Calculated properties

compound; space group; case; functional; remark; result
Cs3Rb5Te4; Pm; -; PBEsol; -; "reciprocal of the direction-averaged inverse hole effective mass 1.338 m_e; Γ-point frequency of the computational cell's topmost phonon branch 95.76 cm⁻¹; Cs2Te–Rb2Te mixing energy (Pnma endmembers as reference) 10.16 meV atom⁻¹"
tetragonal Y2GaAlN4; I-4, no. 82; fixed In2GaAlN4 cell; PBEsol; doubtful; reciprocal of the direction-averaged inverse hole effective mass 1.668 m_e
rhombohedral CaZrO3; R-3c, no. 167; -; LAK; -; reciprocal of the direction-averaged inverse hole effective mass 0.795 m_e
monoclinic MgCdZn2TeS3; Cm, no. 8; -; PBEsol; -; "reciprocal of the direction-averaged inverse hole effective mass 0.347 m_e; VRH shear modulus G 21.65 GPa; VRH Young's modulus 57.94 GPa; Γ-point frequency of the computational cell's topmost phonon branch 327.7 cm⁻¹; MgCdZn2S4–MgCdZn2Te4 mixing energy (P-42m endmembers as reference) 40.87 meV atom⁻¹; Hill-averaged Poisson ratio 0.338"
LaY2LuO6; P3m1; -; PBEsol; -; "reciprocal of the direction-averaged inverse hole effective mass 1.242 m_e; VRH shear modulus G 41.20 GPa; VRH Young's modulus 112.9 GPa; stiffness matrix element C11 235.3 GPa; stiffness matrix element C12 152.9 GPa"
monoclinic Sc4O4IBr3; Cm, no. 8; -; HSE06+D3(BJ); doubtful; reciprocal of the direction-averaged inverse hole effective mass 0.695 m_e
monoclinic SrH2PbO2Br2; Cm, no. 8; -; LAK; -; reciprocal of the direction-averaged inverse hole effective mass 1.798 m_e
triclinic YPSe4; P-1, no. 2; -; LDA; doubtful; reciprocal of the direction-averaged inverse hole effective mass 1.148 m_e
Ag2SiTeO6; R3; -; r²SCAN+rVV10; -; reciprocal of the direction-averaged inverse hole effective mass 1.636 m_e
trigonal TlCdRhF6; P312, no. 149; -; rMS-RPBEl; doubtful; reciprocal of the direction-averaged inverse hole effective mass 5.152 m_e
Li4NCl; R-3m; +1% biaxial strain in the (0001) plane; PBEsol; doubtful; reciprocal of the direction-averaged inverse hole effective mass 0.960 m_e
monoclinic PtTeI2; P21/m, no. 11; -; r²SCAN+rVV10; -; reciprocal of the direction-averaged inverse hole effective mass 0.624 m_e
CaMgTe2; Cmcm; -; LMBJ; -; reciprocal of the direction-averaged inverse hole effective mass 0.406 m_e
CaZn2SO6; R-3; -; GAM; doubtful; reciprocal of the direction-averaged inverse hole effective mass 3.880 m_e
monoclinic Cs2ThSnS4; P2/m, no. 10; -; HISS+SOC; doubtful; reciprocal of the direction-averaged inverse hole effective mass 0.438 m_e
tetragonal Rb2KTeH; P4/mmm, no. 123; -; PBEsol; -; "reciprocal of the direction-averaged inverse hole effective mass 0.711 m_e; VRH shear modulus G 11.33 GPa; VRH Young's modulus 27.35 GPa; stiffness matrix element C11 35.11 GPa; stiffness matrix element C12 3.59 GPa"
monoclinic BaSrLa2Se6; Cm, no. 8; -; PBEsol; doubtful; reciprocal of the direction-averaged inverse hole effective mass 1.106 m_e
monoclinic K2WO2F4; C2/m, no. 12; -; PBEsol; doubtful; reciprocal of the direction-averaged inverse hole effective mass 5.946 m_e
monoclinic K2InCl5; C2, no. 5; -; r2SCAN; doubtful; reciprocal of the direction-averaged inverse hole effective mass 4.278 m_e
trigonal RbScTe2; P-3m1, no. 164; -; LDA; -; "reciprocal of the direction-averaged inverse hole effective mass 0.248 m_e; VRH shear modulus G 20.07 GPa; VRH Young's modulus 50.57 GPa; stiffness matrix element C11 60.40 GPa; stiffness matrix element C12 21.55 GPa"
cubic antiperovskite Rb3OBr; -; -; WC; -; reciprocal of the direction-averaged inverse hole effective mass 0.920 m_e
Sr2AgO2Cl; R-3m; -; r2SCAN; doubtful; reciprocal of the direction-averaged inverse hole effective mass 5.773 m_e
rhombohedral Na4ZnAs2; R-3m, no. 166; -; MS2; -; reciprocal of the direction-averaged inverse hole effective mass 0.761 m_e
hexagonal SrPtO3; P6322, no. 182; -; AM05; -; reciprocal of the direction-averaged inverse hole effective mass 2.159 m_e